Calculated properties

GeSi3 (space group P3m1), (11-20) surface, 3.9 Å film, hydrogen-capped; LDA; ionization potential (IP): 5.66 eV
2H-SnS₂ (space group P3̄m1, No. 164), atomically thin sheet, 3-layer stack; r²SCAN+D3(BJ); ionization potential (IP): 6.99 eV [experiment: SnS2 (P-3m1): ionisation energy = 6.44 eV (single crystal, 300 K, slight surface contamination, possible band bending, XPS)]
CdCl₂ (space group R3̄m, No. 166), atomically thin sheet, 1-layer; HSE06@PBE; ionization potential (IP): 8.94 eV
Sc₂BiO₄Br, (101)-oriented film, about 7 Å thick, orientation given in the ordered crystal's axes, with selenium in place of the outermost oxygen; PBEsol; ionization potential (IP): 6.27 eV
HfZrSn₂S₈ (space group Pm, No. 6), atomically thin sheet, 2-layer stack; MS2; ionization potential (IP): 6.92 eV
Al₃SbAs₂ (112̄0) surface (space group P3m1, No. 156), thickness t = 8.3 Å; WC; ionization potential (IP): 5.01 eV
MgSc₂GeO₆ (010) surface (space group P2₁/c, No. 14), thickness t = 8.0 Å; PBEsol; ionization potential (IP): 6.33 eV
Au₄NI (100) surface (space group I4̄m2, No. 119), thickness t = 7.2 Å; PBEsol; ionization potential (IP): 4.43 eV